Simulation summary

Task: estimate the DFT (PBEsol) result for HgBe3S2Te2 (space group P3m1).
Answer: electron effective mass 0.23 m_0

Task: estimate the DFT (PBE) result for ordered Sn0.25Si0.75O2 (space group C2/m).
Answer: electron effective mass 0.38 m_0

Q: What does DFT (PBEsol) give for lutetium tantalate (space group Pc) (remark: doubtful)?
A: The electron effective mass is 1.44 m_0.

Task: estimate the DFT (PBE) result for Al4AsPSb2 (space group Pm).
Answer: electron effective mass 0.34 m_0

Task: estimate the DFT (r2SCAN) result for AlLi2O4Sc (space group P-3m1).
Answer: electron effective mass 0.51 m_0

Q: What does AM05 give for CO8Si3 (space group P3m1) (remark: doubtful)?
A: The electron effective mass is 0.69 m_0.

Task: estimate the DFT (PBE) result for CsNbWO6 (space group Imma) (+1.5% biaxial strain in the (100) plane).
Answer: electron effective mass 0.81 m_0

Task: estimate the DFT (PBEsol) result for Ba2HgO3 (space group C2/c).
Answer: electron effective mass 0.48 m_0